Computed values

| compound | symmetry | theory | bulk elastic modulus [GPa] |
|---|---|---|---|
| LaLi5 | F-43m | PET-OMAD-S (machine-learned potential) | 15 |
| Ag4SnSiS6 | Cm | PET-OMat-S (machine-learned potential) | 49 |
| TaRu5CoAl5 | I-4m2 | PET-OMat-S (machine-learned potential) | 204 |
| MnNi7 | P-6m2 | MACE-MPA-0 (machine-learned potential) | 188 |